DFT results

alpha-germanium, Co substitutional (Co_Ge), at the measured lattice, charge -2, spin 3/2, about Td symmetry, nucleus: Ge with 4 Ge at 2.44 to 2.46 Å, 3.97 Å from the atom with the most spin, mean of 12 alike / PBEsol on HSE06 geometries / site spin magnetisation (Voronoi-cell integration): 0.025 electrons
4H-silicon carbide, Al–B defect pair (Al_Si–B_C), 4H polytype, charge -1, spin 1/2, on the hexagonal site of Si and the quasi-cubic site of C, about Cs symmetry, nucleus: Si with 3 C at 1.89 to 1.91 Å and 1 B at 1.91 Å, 1.91 Å from the atom with the most spin, mean of 2 alike / PBEsol on HSE06 geometries / site spin magnetisation (Voronoi-cell integration): 0.021 electrons
polar orthorhombic hafnia (No. 29), C–C defect pair (C_O–C_O), charge +1, spin 1/2, on the O site with 4 Hf at a mean 2.18 Å and the O site with 4 Hf at a mean 2.18 Å, about C1 symmetry, nucleus: Hf with 6 O at 2.02 to 2.26 Å and 1 C at 2.43 Å, 2.43 Å from the atom with the most spin / PBEsol on HSE06 geometries (remark: the electron may be partly the host's own) / site spin magnetisation (Voronoi-cell integration): 0.012 electrons
c-silicon, In–Se defect pair (In_Si–Se_Si), charge 0, spin 1/2, about C3v symmetry, nucleus: Si with 4 Si at 2.36 Å, 4.49 Å from the atom with the most spin, mean of 3 alike / HSE06 (remark: probably depends on the cell's size) / site spin magnetisation (Voronoi-cell integration): 0.001 electrons / net s-electron spin within the atom's projector augmented-wave sphere: 0.001 electrons
monoclinic zirconium dioxide, F–F defect pair (F_O–F_O), charge +1, spin 1/2, on the O site with 3 Zr at a mean 2.09 Å and the O site with 3 Zr at a mean 2.09 Å, about C1 symmetry, nucleus: Zr with 5 O at 2.11 to 2.20 Å and 2 F at 2.21 Å, with the most spin / HSE06 / site spin magnetisation (Voronoi-cell integration): 0.437 electrons / net s-electron spin within the atom's projector augmented-wave sphere: 0.035 electrons / d contribution to the site's PAW-sphere spin magnetisation: 0.332 electrons / f component of the site's PAW-sphere spin magnetisation: 0.001 electrons
HZO (No. 7), La–Ti defect pair (La_Hf–Ti_Hf), polar orthorhombic phase, Hf and Zr in alternate (001) planes, charge 0, spin 1/2, about C1 symmetry, nucleus: La with 8 O at 2.21 to 3.00 Å, part of the defect, 4.7 Å from the atom with the most spin / r²SCAN on HSE06 geometries (remark: a lower, rearranged state exists) / site spin magnetisation (Voronoi-cell integration): 0.007 electrons
β-Ga2O3 (C2/m), Li on Ga's site next to Sn on Ga's site, charge +1, spin 1, on the Ga site with 4 O at a mean 1.84 Å and the Ga site with 6 O at a mean 2.00 Å, about Cs symmetry, nucleus: Ga with 4 O at 1.81 to 1.89 Å, 1.89 Å from the atom with the most spin, mean of 2 alike / HSE06 / site spin magnetisation (Voronoi-cell integration): -0.006 electrons / net s-electron spin within the atom's projector augmented-wave sphere: -0.005 electrons / spin-up minus spin-down p occupation in the atom's PAW sphere: -0.010 electrons / d contribution to the site's PAW-sphere spin magnetisation: 0.005 electrons
zinc-blende gallium arsenide, B–vacancy defect pair (B_Ga–Va_As), charge 0, spin 1/2, about Cs symmetry, nucleus: Ga with 4 As at 2.45 to 2.47 Å, 3.63 Å from the atom with the most spin, mean of 3 alike / DD-PBE0 on HSE06 geometries (remark: this charge is never the stable one) / site spin magnetisation (Voronoi-cell integration): 0.039 electrons